Q: What does r2SCAN+U give for Sr5Ti4MoO15 (Cmmm, #65)?
A: The logarithmic volume derivative of the magnetic moment is 0.52 and the bulk modulus is 187 GPa.

Task: estimate the r²SCAN result for Y2FeNi2 (Immm, #71).
Answer: logarithmic volume derivative of the magnetic moment 0.78 and bulk modulus 89.0 GPa